Simulation summary

We ran PET-MAD-S 1.6+D3(BJ) (machine-learned potential) on trigonal Ca3Cd2Cu2As4 in P-3m1, No. 164 (-2.25% biaxial strain in the (11-20) plane) and found that its energy relative to the unstrained cell is 8.443 meV/atom and its mean in-plane stress, positive in tension is -2.949 GPa.
We ran r²SCAN on TiGe3C4 in P3m1 (remark: doubtful) and found that its mean lattice thermal conductivity at 300 K is 118.8 W/(m K) and its lattice thermal conductivity along the c axis at 300 K is 72.36 W/(m K).
We ran BEEF-vdW on hexagonal LaCuSb in P-6m2, No. 187 (on the lattice of LaPtSb) and found that its density of states within about 0.2 eV of the Fermi level is 0.918 states/eV per atom, its mean Fermi velocity is 2.860 10⁵ m/s, its Drude plasma energy (mean over directions) is 3.157 eV, its Drude plasma energy (in the basal plane) is 3.269 eV, its Drude plasma energy (along c) is 2.921 eV and its resistivity times mean free path, ρλ (mean over directions) is 16.68 10⁻¹⁶ Ω m².
When rhombohedral Ru2Pt3 in R-3m, No. 166 is calculated with BEEF-vdW, the volume is 15.1 Å³/atom.
We ran EAM (force field) on orthorhombic TiMo2Co in Imm2, No. 44 (remark: without LO-TO splitting) and found that its highest zone-center phonon frequency is 300 cm-1.
When Sr2PbO4 in I4/mmm is calculated with SevenNet-l3i5 (machine-learned potential) (remark: without LO-TO splitting), the highest zone-center phonon frequency is 551 cm-1.
We ran PET-OMAD-S (machine-learned potential) on hexagonal MoRu3 in P63/mmc, No. 194 and found that its formation energy is -0.07 eV/atom.
When cubic CsRbNaIrCl6 in F-43m, No. 216 is calculated with vdW-DF3-opt2 (remark: doubtful), the highest zone-centre vibration of the computed cell is 335.4 cm⁻¹.
We ran WC on tetragonal Pt4Pd3In in I4/mmm, No. 139 (on the lattice of Pt4Pd3Al) and found that its density of states within about 0.2 eV of the Fermi level is 1.207 states/eV per atom.
When rhombohedral Al7N3Sb4 in R3, No. 146 is calculated with GGA-PBEsol, the volume is 18.4 Å³/atom.
When cubic ScTiCo4 in F-43m, No. 216 is calculated with GGA-PBEsol, the volume is 12.2 Å³/atom.
When orthorhombic MgAl in Cmmm, No. 65 (on the lattice of MgZn) is calculated with r2SCAN+D3(BJ), the computed band gap is 0.00 eV. As measured, unstrained MgAl (phase not stated) has a band gap of 0 eV (metallic, no gap).
We ran HSE on tetragonal AlB2N2P in I-4m2, No. 119 (+3% uniaxial strain along [110]) and found that its computed band gap is 2.05 eV.
We ran GGA-PBEsol on monoclinic Cs3LaIn2S6 in Cm, No. 8 and found that its static dielectric constant is 15.0.
When triclinic ZnCdSn2P3As in P1, No. 1 (+2% biaxial strain in the (001) plane) is calculated with MACE-MPA-0 (machine-learned potential), the volume is 25.8 Å³/atom.
We ran GGA-PBEsol on orthorhombic Ga3AlP2Sb2 in Cmm2, No. 35 (+3% uniaxial strain along [001]) and found that its volume is 24.5 Å³/atom.